Simulation summary

Q: What does r2SCAN give for CoNi$_{5}$Pt$_{6}$ [Immm, no. 71]?
A: The N_3d(E$_{F}$) of Co in states/(eV·Co atom) is 0.93, the N_3d(E$_{F}$) of Ni in states/(eV·Ni atom) is 1.19 and the N_5d(E$_{F}$) of Pt in states/(eV·Pt atom) is 0.48.

Q: What does r2SCAN give for Al$_{8}$Ge [I4/mmm, no. 139]?
A: The avg. Bader vol. (Al) is 15.3 Å³ and the avg. Bader vol. (Ge) is 22.5 Å³.

Task: estimate the r2SCAN result for YPtIn$_{5}$ [P4/mmm, no. 123].
Answer: density of states at the Fermi energy including spin-orbit interaction 0.38 per eV per atom

Task: estimate the r2SCAN result for LaIr$_{2}$B$_{2}$ [Fddd, no. 70].
Answer: B$_{0}$ 197 GPa

Task: estimate the r2SCAN result for Y3Ni3Al [Cmcm].
Answer: real part of the dielectric function at 633 nm -3.2 and imaginary part of the dielectric function at 633 nm 17

Q: What does r2SCAN+rVV10 give for Y2Se3 [C2/c]?
A: The avg. Bader vol. (Y) is 15.1 Å³ and the avg. Bader vol. (Se) is 37.2 Å³.

Task: estimate the r2SCAN result for Rh2S3 [Pbcn].
Answer: B/G ratio 1.84, longitudinal wave velocity 6.60 km s⁻¹, shear-wave speed c$_{s}$ 3.70 km s⁻¹, Debye sound velocity v$_{D}$ 4.12 km s⁻¹, Debye temp. 489 K and minimal lattice thermal conductivity (k$_{min}$) 1.2 W/(m·K)

Q: What does r2SCAN+rVV10 give for BaLaTe2 [P63/mmc]?
A: The density of states at the Fermi energy including spin-orbit interaction is 0.54 per eV per atom.